fluorinated m-HfO2(-111), F areal density 18.3 × 10¹⁴ cm⁻², reaction Hf* + 4 F* → Hf vacancy + HfF4(g) at a top Hf atom (originally bonded to 6 F; already out on the surface, 6.3 Å from its lattice site), with surface reconstruction, 1.31 nm² surface cell by ωB97M-V//r2SCAN+rVV10 (remark: not checked against measurements; the surface has many rebuilt forms, and lower ones may exist; the surface is metastable, as it has a lower form) -> energy change on desorption of the etch product 2.59 eV